Formula	Symmetry	System	Functional	Remark	E_surf [J/m2]
orthorhombic Ba3Ge4	Immm, no. 71	(100) slab, 6.4 Å thin film	HSE	doubtful: it includes the strain energy of another functional's geometry	0.50